Calculated properties

## AlB2-type ZrB2 (P6/mmm), Zn substituting for Zr, 1 in 8
mBEEF results
D(E) averaged from about 0.4 eV below to about 0.4 eV above E_F: 0.125 states/eV per atom

## YPt2Al (R-3m)
DFT (r2SCAN) results
calculated band gap: 0.0 eV